DFT results

Crystal, Space group, Case, Method, Magnetic moment per atom [μB per atom]
Pu4Bi3Sb, "Pm-3m, cubic", -, DFT-PBEsol, 2.53
BaCrS3, P63/mmc, "(10-10) surface, 5.7 Å film", DFT-r2SCAN, 0.40